First-principles data

| Crystal | System | Method | Remark | Result |
|---|---|---|---|---|
| pair of neutral F and Y atoms in vacuum | pair energy minus the sum of the isolated-atom energies, lowest state found | scalar-relativistic MP2 | not checked against measurements | interaction energy (1.6 Å apart) -5.274 eV |
| pair of neutral Tc and Hf atoms in vacuum | pair energy minus the sum of the isolated-atom energies, lowest state found | scalar-relativistic LDA | not checked against measurements; lacks spin-orbit coupling, which matters here | interaction energy (1.8 Å apart) -4.804 eV; interaction energy (2 Å apart) -6.593 eV |
| pair of neutral Cu and Hf atoms in vacuum | pair energy minus the sum of the isolated-atom energies, lowest state found | scalar-relativistic ωB97M-V | not checked against measurements; lacks spin-orbit coupling, which matters here | interaction energy (1 Å apart) 142.2 eV; interaction energy (1.1 Å apart) 87.08 eV; interaction energy (1.2 Å apart) 53.65 eV; interaction energy (1.3 Å apart) 33.24 eV; interaction energy (1.4 Å apart) 20.62 eV; interaction energy (1.5 Å apart) 12.78 eV |
| an isolated pair of neutral Al and Re atoms | lowest electronic state found, relative to the separate atoms | scalar-relativistic Hartree-Fock | not checked against measurements; lacks spin-orbit coupling, which matters here | interaction energy (1.5 Å apart) 15.42 eV; interaction energy (1.6 Å apart) 10.43 eV; interaction energy (1.8 Å apart) 4.689 eV; interaction energy (2 Å apart) 1.980 eV; interaction energy (2.2 Å apart) 0.807 eV |
| pair of neutral Nb and Rh atoms in vacuum | pair energy minus the sum of the isolated-atom energies, lowest state found | scalar-relativistic Hartree-Fock | not checked against measurements | interaction energy (0.7 Å apart) 903.5 eV; interaction energy (0.8 Å apart) 533.5 eV; interaction energy (0.9 Å apart) 312.7 eV; interaction energy (1 Å apart) 186.2 eV; interaction energy (1.1 Å apart) 112.7 eV; interaction energy (1.2 Å apart) 68.84 eV |
| pair of neutral Ca and Tl atoms in vacuum | pair energy minus the sum of the isolated-atom energies, lowest state found | scalar-relativistic CCSD(T) | not checked against measurements; lacks spin-orbit coupling, which matters here | interaction energy (1 Å apart) 183.9 eV; interaction energy (1.1 Å apart) 123.4 eV; interaction energy (1.2 Å apart) 84.48 eV; interaction energy (1.3 Å apart) 58.73 eV; interaction energy (1.4 Å apart) 41.20 eV; interaction energy (1.5 Å apart) 29.12 eV |
| pair of neutral B and Sr atoms in vacuum | pair energy minus the sum of the isolated-atom energies, lowest state found | scalar-relativistic ωB97M-V | not checked against measurements | interaction energy (1.5 Å apart) 6.384 eV; interaction energy (1.6 Å apart) 4.577 eV; interaction energy (1.8 Å apart) 2.289 eV; interaction energy (2 Å apart) 0.622 eV; interaction energy (2.2 Å apart) -0.201 eV |
| pair of neutral Mo and Rh atoms in vacuum | pair energy minus the sum of the isolated-atom energies, lowest state found | scalar-relativistic MP2 | not checked against measurements; less sure, as one determinant describes the pair poorly | interaction energy (1 Å apart) 184.3 eV; interaction energy (2 Å apart) -2.485 eV |
| pair of neutral Mg and Re atoms in vacuum | pair energy minus the sum of the isolated-atom energies, lowest state found | scalar-relativistic LDA | not checked against measurements | interaction energy (0.6 Å apart) 709.7 eV; interaction energy (0.7 Å apart) 414.0 eV; interaction energy (0.8 Å apart) 256.7 eV |
| an isolated pair of neutral Cl and Hf atoms | lowest electronic state found, relative to the separate atoms | scalar-relativistic MP2 | not checked against measurements; lacks spin-orbit coupling, which matters here | interaction energy (1.6 Å apart) 5.515 eV; interaction energy (1.8 Å apart) -1.253 eV; interaction energy (2 Å apart) -4.064 eV |
| isolated neutral Ar–Ar diatomic system | pair energy minus the sum of the isolated-atom energies, lowest state found | scalar-relativistic LDA | the same calculation in r2SCAN missed its lab check on noble gases' repulsion below 80 eV | interaction energy (1.6 Å apart) 14.21 eV; interaction energy (1.8 Å apart) 7.557 eV; interaction energy (2 Å apart) 3.822 eV; interaction energy (2.2 Å apart) 1.831 eV; interaction energy (2.4 Å apart) 0.820 eV; interaction energy (2.6 Å apart) 0.329 eV |
| an isolated pair of neutral Ni and Pd atoms | lowest electronic state found, relative to the separate atoms | scalar-relativistic LDA | not checked against measurements | interaction energy (1.3 Å apart) 26.71 eV; interaction energy (1.4 Å apart) 15.15 eV; interaction energy (1.5 Å apart) 7.919 eV; interaction energy (1.6 Å apart) 3.258 eV; interaction energy (1.8 Å apart) -1.312 eV; interaction energy (2 Å apart) -2.773 eV |
| an isolated pair of neutral Cl and Pt atoms | lowest electronic state found, relative to the separate atoms | scalar-relativistic LDA | not checked against measurements; lacks spin-orbit coupling, which matters here | interaction energy (1 Å apart) 129.5 eV; interaction energy (1.1 Å apart) 78.66 eV; interaction energy (1.2 Å apart) 47.43 eV; interaction energy (1.3 Å apart) 27.75 eV; interaction energy (1.4 Å apart) 15.14 eV; interaction energy (1.5 Å apart) 7.068 eV |
| an isolated pair of neutral F and Ta atoms | lowest electronic state found, relative to the separate atoms | scalar-relativistic MP2 | not checked against measurements; lacks spin-orbit coupling, which matters here | interaction energy (0.8 Å apart) 159.8 eV; interaction energy (0.9 Å apart) 92.33 eV; interaction energy (1 Å apart) 52.99 eV; interaction energy (1.1 Å apart) 29.25 eV; interaction energy (1.2 Å apart) 14.44 eV; interaction energy (1.3 Å apart) 5.234 eV |
| pair of neutral S and In atoms in vacuum | pair energy minus the sum of the isolated-atom energies, lowest state found | scalar-relativistic MP2 | not checked against measurements; the basis may hold a barely bound electron too tightly | interaction energy (0.45 Å apart) 1938.5 eV |
| pair of neutral F and Rb atoms in vacuum | pair energy minus the sum of the isolated-atom energies, lowest state found | scalar-relativistic CCSD(T) | not checked against measurements | interaction energy (1.6 Å apart) 0.069 eV; interaction energy (1.8 Å apart) -3.137 eV |